| formula | space group | case | functional | surface energy [J/m²] |
|---|---|---|---|---|
| CaNd6Sc7Te14 (calcium neodymium scandium telluride) | R-3 | (2-1-13) slab | r2SCAN meta-GGA | 0.49 |
| cadmium tin diphosphide chalcopyrite | - | (114) slab | r2SCAN meta-GGA | 0.80 |